DFT results

Q: What does r2SCAN give for an In atom (bonded to 5 O; 3.44 Å from the defect) at an O vacancy holding two H (charge +2; as one H on metal and a hydroxyl; the missing O was bonded to 4 Zn; nearest metals Zn at 1.9 Å, Zn at 1.9 Å, Zn at 2.0 Å, Zn at 2.0 Å and Ga at 3.6 Å) in amorphous In-Ga-Zn-O (In:Ga:Zn = 5:1:6) (remark: not checked against measurements; a learned potential made the glass; without the cell's charged background, about 0.2 eV higher per unit of positive charge; with the core hole its sign may differ)?
A: The initial-state In 1s core-level binding energy shift relative to the In average in the defect-free film is 0.07 eV and the In 1s binding energy shift without final-state effects, relative to the same atom in the absence of the defect is 0.09 eV.

Q: What does r2SCAN give for an In atom (with a share of the trapped electrons; neighbours O at 2.15, 2.17, 2.26 and 2.60 Å; nearest metal Zn at 2.61 Å; 3.01 Å from the defect) at interstitial H (charge -1; as a hydroxyl; nearest metals Zn at 2.4 Å, Zn at 2.5 Å, In at 2.7 Å, In at 3.0 Å and Zn at 3.1 Å) in amorphous In-Ga-Zn-O (In:Ga:Zn = 5:1:3) (remark: not checked against measurements; a learned potential made the glass; it may ionize in a larger cell; metals trap two of the electrons, and in HSE06 such forms are almost never as stable as charge +1; without the cell's charged background, about 0.2 eV higher per unit of positive charge; with the core hole its sign may differ)?
A: The initial-state In 1s core-level binding energy shift relative to the In average in the defect-free film is 0.09 eV and the In 1s binding energy shift without final-state effects, relative to the same atom in the absence of the defect is 0.01 eV.

Q: What does r2SCAN give for an In atom (bonded to 5 O; 2.87 Å from the defect) at an O vacancy holding two H (charge 0; as two H on metals; the missing O was bonded to 3 In; nearest metals In at 2.0 Å, In at 2.3 Å, In at 2.5 Å, Zn at 2.9 Å and In at 3.4 Å) in a-In-Zn-O (cation ratio In:Zn = 5:1) (remark: not checked against measurements; a learned potential made the glass; with the core hole its sign may differ)?
A: The initial-state In 1s core-level binding energy shift relative to the In average in the defect-free film is 0.24 eV and the In 1s binding energy shift without final-state effects, relative to the same atom in the absence of the defect is -0.03 eV.

Task: estimate the r2SCAN result for an In atom (bonded to 5 O; 2.81 Å from the defect) at interstitial H (charge +1; as a hydroxyl; nearest metals Ga at 2.4 Å, Ga at 2.4 Å, Zn at 2.6 Å, Zn at 2.7 Å and In at 2.8 Å) in amorphous In-Ga-Zn-O (In:Ga:Zn = 1:2:1) (remark: not checked against measurements; a learned potential made the glass; without the cell's charged background, about 0.2 eV higher per unit of positive charge; with the core hole its sign may differ).
Answer: initial-state In 1s core-level binding energy shift relative to the In average in the defect-free film -0.23 eV and In 1s binding energy shift without final-state effects, relative to the same atom in the absence of the defect 0.18 eV

Task: estimate the r2SCAN result for an In atom (with a share of the trapped electrons; neighbours O at 2.25, 2.26, 2.26 and 2.36 Å; nearest metal Zn at 3.04 Å; 1.9 Å from the defect) at an O vacancy with one H 2.6 Å away (charge -1; as H on metal; the missing O was bonded to 3 In; the metals nearest to the vacant site are In at 1.9 Å, In at 2.2 Å, In at 2.3 Å, In at 2.9 Å and Zn at 3.2 Å) in amorphous In-Ga-Zn-O (In:Ga:Zn = 10:1:1) (remark: not checked against measurements; a learned potential made the glass; it may ionize in a larger cell; metals trap two of the electrons, and in HSE06 such forms are almost never as stable as charge +1; without the cell's charged background, about 0.2 eV higher per unit of positive charge; with the core hole its sign may differ).
Answer: initial-state In 1s core-level binding energy shift relative to the In average in the defect-free film 0.59 eV and In 1s binding energy shift without final-state effects, relative to the same atom in the absence of the defect 0.20 eV

Q: What does r2SCAN give for an In atom (bonded to 5 O; 3.20 Å from the defect) at interstitial H (charge -1; as a hydroxyl; nearest metals Zn at 2.5 Å, Zn at 2.6 Å, Ga at 2.7 Å, In at 2.9 Å and Zn at 3.0 Å) in amorphous In-Ga-Zn oxide (In:Ga:Zn = 1:1:2) (remark: not checked against measurements; a learned potential made the glass; metals trap two of the electrons, and in HSE06 such forms are almost never as stable as charge +1; includes a lasting rearrangement of the glass; without the cell's charged background, about 0.2 eV higher per unit of positive charge; with the core hole its sign may differ)?
A: The initial-state In 1s core-level binding energy shift relative to the In average in the defect-free film is 0.06 eV and the In 1s binding energy shift without final-state effects, relative to the same atom in the absence of the defect is 0.27 eV.

Q: What does r2SCAN give for an In atom (bonded to 6 O; 2.82 Å from the defect) at an O vacancy holding two H (charge +2; as one H on metal and a hydroxyl; the missing O was bonded to 2 In and 1 Ga; nearest metals Ga at 1.8 Å, In at 2.1 Å, In at 2.5 Å, Ga at 2.9 Å and Zn at 3.1 Å) in amorphous In-Ga-Zn-O (In:Ga:Zn = 2:3:1) (remark: not checked against measurements; a learned potential made the glass; without the cell's charged background, about 0.2 eV higher per unit of positive charge; with the core hole its sign may differ)?
A: The initial-state In 1s core-level binding energy shift relative to the In average in the defect-free film is 0.01 eV and the In 1s binding energy shift without final-state effects, relative to the same atom in the absence of the defect is 0.18 eV.

Task: estimate the r2SCAN result for an In atom (bonded to 5 O and 1 H; to 6 O without the defect; 1.91 Å from the defect) at an O vacancy holding one H (charge -1; as H on metal; the missing O was bonded to 3 In; nearest metals In at 1.8 Å, In at 2.0 Å, In at 3.0 Å, In at 3.5 Å and Zn at 3.5 Å) in a-In-Zn-O (cation ratio In:Zn = 2:1) (remark: not checked against measurements; a learned potential made the glass; it may ionize in a larger cell; metals trap two of the electrons, and in HSE06 such forms are almost never as stable as charge +1; includes a lasting rearrangement of the glass; without the cell's charged background, about 0.2 eV higher per unit of positive charge; with the core hole its sign may differ).
Answer: initial-state In 1s core-level binding energy shift relative to the In average in the defect-free film 0.35 eV and In 1s binding energy shift without final-state effects, relative to the same atom in the absence of the defect 0.43 eV

Task: estimate the r2SCAN result for an In atom (bonded to 5 O; 3.90 Å from the defect) at an O vacancy (charge +2; the missing O was bonded to 4 In; nearest metals In at 2.3 Å, In at 2.4 Å, In at 2.5 Å, In at 2.8 Å and In at 3.0 Å) in amorphous In-Ga oxide (In:Ga = 2:1) (remark: not checked against measurements; a learned potential made the glass; without the cell's charged background, about 0.2 eV higher per unit of positive charge; with the core hole its sign may differ).
Answer: initial-state In 1s core-level binding energy shift relative to the In average in the defect-free film 0.11 eV and In 1s binding energy shift without final-state effects, relative to the same atom in the absence of the defect 0.26 eV

Q: What does r2SCAN give for an In atom (bonded to 5 O; 3.25 Å from the defect) at an O vacancy holding one H (charge +1; as H on metal; the missing O was bonded to 2 In and 1 Zn; nearest metals Zn at 1.8 Å, In at 2.0 Å, In at 2.3 Å, In at 3.2 Å and Zn at 3.5 Å) in a-In-Zn-O (cation ratio In:Zn = 1:2) (remark: not checked against measurements; a learned potential made the glass; without the cell's charged background, about 0.2 eV higher per unit of positive charge; with the core hole its sign may differ)?
A: The initial-state In 1s core-level binding energy shift relative to the In average in the defect-free film is -0.12 eV and the In 1s binding energy shift without final-state effects, relative to the same atom in the absence of the defect is -0.14 eV.

Task: estimate the r2SCAN result for an In atom (bonded to 5 O; 3.92 Å from the defect) at an O vacancy (charge 0; the missing O was bonded to 1 In and 2 Ga; nearest metals Ga at 1.1 Å, Ga at 1.7 Å, In at 2.6 Å, In at 3.0 Å and Zn at 3.3 Å) in amorphous In-Ga-Zn oxide (In:Ga:Zn = 2:1:1) (remark: not checked against measurements; a learned potential made the glass; with the core hole its sign may differ).
Answer: initial-state In 1s core-level binding energy shift relative to the In average in the defect-free film 0.39 eV and In 1s binding energy shift without final-state effects, relative to the same atom in the absence of the defect -0.04 eV

Q: What does r2SCAN give for an In atom (bonded to 6 O; 3.91 Å from the defect) at an O vacancy (charge 0; the missing O was bonded to 1 In, 1 Ga and 1 Zn; nearest metals Ga at 1.7 Å, Zn at 1.9 Å, In at 2.4 Å, Zn at 3.0 Å and Zn at 3.5 Å) in amorphous In-Ga-Zn-O (In:Ga:Zn = 4:2:3) (remark: not checked against measurements; a learned potential made the glass; with the core hole its sign may differ)?
A: The initial-state In 1s core-level binding energy shift relative to the In average in the defect-free film is -0.21 eV and the In 1s binding energy shift without final-state effects, relative to the same atom in the absence of the defect is 0.01 eV.

Q: What does r2SCAN give for an In atom (bonded to 5 O; 2.55 Å from the defect) at an O vacancy holding one H (charge +1; as H on metal; the missing O was bonded to 3 Ga; nearest metals Ga at 1.6 Å, Ga at 2.8 Å, Ga at 2.9 Å, In at 3.1 Å and Ga at 3.5 Å) in amorphous In-Ga oxide (In:Ga = 1:2) (remark: not checked against measurements; a learned potential made the glass; without the cell's charged background, about 0.2 eV higher per unit of positive charge; with the core hole its sign may differ)?
A: The initial-state In 1s core-level binding energy shift relative to the In average in the defect-free film is 0.28 eV and the In 1s binding energy shift without final-state effects, relative to the same atom in the absence of the defect is -0.25 eV.

Q: What does r2SCAN give for an In atom (bonded to 4 O and 1 H; to 5 O without the defect; 2.03 Å from the defect) at an O vacancy with one H 2.3 Å away (charge -1; as H on metal; the missing O was bonded to 4 In; the metals nearest to the vacant site are Ga at 1.6 Å, In at 2.2 Å, In at 2.3 Å, In at 2.6 Å and In at 3.7 Å) in a-In-Ga-O (cation ratio In:Ga = 3:1) (remark: not checked against measurements; a learned potential made the glass; it may ionize in a larger cell; metals trap two of the electrons, and in HSE06 such forms are almost never as stable as charge +1; without the cell's charged background, about 0.2 eV higher per unit of positive charge; with the core hole its sign may differ)?
A: The initial-state In 1s core-level binding energy shift relative to the In average in the defect-free film is 0.53 eV and the In 1s binding energy shift without final-state effects, relative to the same atom in the absence of the defect is 0.29 eV.

Task: estimate the r2SCAN result for an In atom (bonded to 6 O; 2.94 Å from the defect) at an O vacancy (charge 0; the missing O was bonded to 2 In and 1 Ga; nearest metals In at 1.4 Å, Ga at 1.8 Å, In at 2.9 Å, In at 3.3 Å and Zn at 3.5 Å) in amorphous In-Ga-Zn-O (In:Ga:Zn = 3:1:1) (remark: not checked against measurements; a learned potential made the glass; includes a lasting rearrangement of the glass; with the core hole its sign may differ).
Answer: initial-state In 1s core-level binding energy shift relative to the In average in the defect-free film 0.68 eV and In 1s binding energy shift without final-state effects, relative to the same atom in the absence of the defect 0.37 eV